Formula; Symmetry; System; Functional; Remark; Result
gaseous TeHBr; -; name: bromohydridotellurium; binary-encounter-Bethe (BEB) theory on G0W0 levels//ωB97X-D3(BJ); this method missed its lab check; maximum of the total ionization cross section σ_ion(E) for electron collisions 10.4 Å²
wurtzite aluminium nitride; -; Fe atom occupying an Al lattice site, charge 0, spin 5/2, about C3v symmetry, nucleus: N with 3 Al at 1.88 Å and 1 Fe at 1.97 Å, 1.97 Å from the atom with the most spin; hybrid DFT (HSE06); -; "a_iso(¹⁴N) 4.12 MHz; ¹⁴N dipolar HFCC A_dip (A∥ = A_iso + 2A_dip) 0.92 MHz; ¹⁴N quadrupole coupling constant e²qQ/h 0.28 MHz; η 0.00; local spin population from Voronoi analysis 0.170 electrons; l = 0 projected spin population in the atom's PAW sphere 0.008 electrons"
monoclinic zirconium(IV) oxide; -; pair made of a Ge atom occupying a Zr lattice site and a C atom occupying an O lattice site, charge +1, spin 1/2, on the O site with 4 Zr at a mean 2.21 Å, about C1 symmetry, nucleus: O with 3 Zr at 2.09 to 2.18 Å, 2.73 Å from the atom with the most spin; DD-PBE0 on HSE06 geometries; this charge is never the stable one; "¹⁷O A_iso -10.6 MHz; axial component of the ¹⁷O hyperfine tensor, (A∥ − A_iso)/2 -3.11 MHz; ¹⁷O NQCC -1.13 MHz; local spin population from Voronoi analysis 0.021 electrons"
zinc-blende ZnS; F-43m; interstitial Mg; DD-RSH-CAM; "a lower state may be missing; this method missed its lab check on levels"; spectral width of the emission at T = 300 K (h⁺ capture, initial q = +1) 0.55 eV
the gas-phase protolysis WCl6 + H2O2 → W(OOH)Cl5 + HCl; -; -; ωB97X-D3(BJ) (ωB97X-V for some structures); -; "entropy change from separated reactants to the transition state on the singlet potential energy surface at 298 K and 1 bar -151.3 J/(mol K); ZPE(TS) − ΣZPE(isolated reactants) for the singlet path -8.3 kJ/mol"
the reaction Ni(CH3CH(CH2)CH3)(tmeda)Cl* → Ni(tmeda)Cl* + CH3CH(CH2)CH3* on Al-terminated NiAl(100); -; tmeda: tetramethylethylenediamine; harmonic transition-state theory on optB88-vdW//rev-vdW-DF2; "the same calculation in rev-vdW-DF2 missed its lab check on barriers; no saddle, as the path falls straight to the products; further bonds break past the saddle"; "log10(kf/s⁻¹) at 200 °C 9.8; log10(kf/s⁻¹) at 300 °C 10.3; log10(kf/s⁻¹) at 400 °C 10.6; lg(k_rev/s⁻¹) at 300 °C, site-normalised, unit coverages -17.7"
CH3CH(CH3)NH* dissociation to CH3CH(CH3)N* + H* on the CoSi2(110) surface exposing both Co and Si; -; -; optB88-vdW//rev-vdW-DF2; the same calculation in rev-vdW-DF2 missed its lab check; activation energy (Ea) relative to the adsorbed reactant state 1.14 eV
glassy In2O3; -; O atom (bonded to 4 In at 2.09 to 2.26 Å), quenched sample no. 7, free of defects; HSE06 on r2SCAN geometries; "such values missed their lab check; a learned potential made the glass"; ¹⁷O quadrupole coupling C_Q (eQV_zz/h) 2.53 MHz